reaction Ru(Me-amd)(CO)2* → Ru(CO)2* + Me-amd* on Ru(10-15), Me-amd: N,N'-dimethylacetamidinate
functional: harmonic transition-state theory on RPBE//rev-vdW-DF2
log10 of the forward rate constant in s⁻¹ (200 °C): 13.0
log10 of the forward rate constant in s⁻¹ (300 °C): 13.1
log10 of the forward rate constant in s⁻¹ (400 °C): 13.1
log10 of the backward rate constant in s⁻¹ (300 °C, per site at unit coverages): 6.9

reaction MoCp(CO)2(NO)* + O* → Mo(cyclo[CCHCHCHCH])(CO)2(NO)* + OH* on Mo(110)
functional: harmonic transition-state theory on rev-vdW-DF2
remark: this method missed its lab check on barriers; a much lower path may exist; further bonds break past the saddle
log10 of the forward rate constant in s⁻¹ (200 °C, per site at unit coverages): -12.9
log10 of the forward rate constant in s⁻¹ (300 °C, per site at unit coverages): -8.3
log10 of the forward rate constant in s⁻¹ (400 °C, per site at unit coverages): -5.0

decomposition step of surface-bound cyclic CH(O)CH2CH2CHCHCH2CH2CH to cyclic CCH2CH2CHCH(O)CH2CH2CH plus adsorbed H on Ir(211)
functional: harmonic transition-state theory on optB88-vdW//rev-vdW-DF2
remark: the same calculation in rev-vdW-DF2 missed its lab check on barriers
log10 of the forward rate constant in s⁻¹ (200 °C): 12.1
log10 of the forward rate constant in s⁻¹ (300 °C): 12.3
log10 of the forward rate constant in s⁻¹ (400 °C): 12.5
log10 of the backward rate constant in s⁻¹ (300 °C, per site at unit coverages): 6.1

loss of one H atom from adsorbed CHCNCH to the Al/Co-terminated CoAl(110) surface, leaving CHNCC* and H*
functional: harmonic transition-state theory on rev-vdW-DF2
remark: this method missed its lab check on barriers
log10 of the forward rate constant in s⁻¹ (200 °C): 2.8
log10 of the forward rate constant in s⁻¹ (300 °C): 4.7
log10 of the forward rate constant in s⁻¹ (400 °C): 6.0
log10 of the backward rate constant in s⁻¹ (300 °C, per site at unit coverages): 5.9

elementary step BHCl* + * → BCl* + H* on Cu(111)
functional: harmonic transition-state theory on rev-vdW-DF2
remark: this method missed its lab check on barriers
log10 of the forward rate constant in s⁻¹ (200 °C): 9.9
log10 of the forward rate constant in s⁻¹ (300 °C): 10.5
log10 of the forward rate constant in s⁻¹ (400 °C): 10.9
log10 of the backward rate constant in s⁻¹ (300 °C, per site at unit coverages): 10.0

the reaction MoO2* → MoO* + O* on Si-terminated tetragonal MoSi2(112) precovered with 12.1 O per nm², 1.24 nm² cell
functional: harmonic transition-state theory on r2SCAN+rVV10//rev-vdW-DF2
remark: the same calculation in rev-vdW-DF2 missed its lab check on clean surfaces' barriers; the surface itself rearranges; the layer rearranges into a higher form than its reference, and a lower one may exist; the layer has a lower arrangement that the search missed; may include a further rebuilding of the surface
log10 of the forward rate constant in s⁻¹ (200 °C): 1.3
log10 of the forward rate constant in s⁻¹ (300 °C): 3.3
log10 of the forward rate constant in s⁻¹ (400 °C): 4.7

cyclo[C(CHCH)CCHCHCH]_ad + O_ad → cyclo[C(CHC)CCHCHCH]_ad + OH_ad on the (211) surface of Rh
functional: harmonic transition-state theory on rev-vdW-DF2
remark: this method missed its lab check on barriers
log10 of the forward rate constant in s⁻¹ (200 °C, per site at unit coverages): 4.4
log10 of the forward rate constant in s⁻¹ (300 °C, per site at unit coverages): 5.9
log10 of the forward rate constant in s⁻¹ (400 °C, per site at unit coverages): 7.0
log10 of the backward rate constant in s⁻¹ (300 °C, per site at unit coverages): 4.2

elementary step cyclo[CH2CH2CH2CH2CH2CH]* ⟶ cyclo[CH2CH2CH2CH2CHCH]* + H* on the Si-terminated (111) facet of TiSi2 in the C54 structure
functional: harmonic transition-state theory on r2SCAN+rVV10//rev-vdW-DF2
remark: the same calculation in rev-vdW-DF2 missed its lab check on barriers
log10 of the forward rate constant in s⁻¹ (200 °C): -1.9
log10 of the forward rate constant in s⁻¹ (300 °C): 0.6
log10 of the forward rate constant in s⁻¹ (400 °C): 2.4
log10 of the backward rate constant in s⁻¹ (300 °C, per site at unit coverages): 3.8